Calculated properties

compound & space group & method & theoretical band gap [eV] & expt. \\
\hline
Cu$_2$ZnSiTe$_4$ & No. 82 & DD-r²SCANH with spin-orbit coupling & 1.0 & Cu2ZnSiTe4 (tetragonal, I-42m): band gap 1.47 eV \\